MnIr4Ga3 in Im-3m by r2SCAN -> net spin moment 0.00 μB/atom
BeAl2O4 in Imma by HSE06 -> calculated E_gap 6.67 eV; vs measured: BeAl2O4 (chrysoberyl, Pnma): band gap 9.0 eV (single crystal)
Mo₂ZnO₄ in Pmma, No. 51 by r²SCAN+U -> largest atomic magnetic moment 1.68 μB, μ_0M 0.00 T
NbTaNa₂O₄ in Pmma, No. 51 by HSE06 with spin-orbit coupling -> calculated E_gap 2.31 eV
MgZnAlO₅B (001) surface in P2/m, No. 10 by r2SCAN -> surface energy per unit area 2.27 J/m2
Rb4TiO4 in P-1 by r²SCANh (remark: without LO-TO splitting) -> highest phonon wavenumber at q = 0 (without LO–TO splitting) 732 cm-1
HfGa₂Se₂S₂ in P-3m1, No. 164 by r2SCAN -> bulk modulus K 25 GPa
Ti₄Sc₅N₇ in C2/m, No. 12 by r2SCAN -> mean atomic volume 12.0 A^3/atom